Calculated properties

compound  symmetry  functional  remark  result
Hf1 Nb2 Si8 Ti1  Cm, no. 8  LDA (VWN)  -  calculated band gap 0.00 eV
Fe1 O3 Sb1  R3c, no. 161  PET-OMat-S (machine-learned potential)  not the ground state  compression modulus 55 GPa